First-principles data

Formula & Symmetry & Case & Theory & Result \\
\hline
GaTeCl & Pnnm & nanosheet, 2-layer-thick film & PBE+D3(BJ) & mean distance to the closest neighbouring atom 2.351 Å; height difference Δz between the highest and lowest atoms 12.39 Å; average spacing between neighboring layers 7.208 Å \\
fcc Cu & - & (110) face, 8.8 Å slab & PBEsol & mean distance to the closest neighbouring atom 2.468 Å; z$_{max}$ − z$_{min}$ of the slab's atomic positions 7.411 Å; minimum nearest-neighbour distance 2.453 Å \\